Q: What does AM05 give for eta-Cu2In [P63/mmc]?
A: The density of states within about 0.2 eV of the Fermi energy is 0.171 states/eV per atom.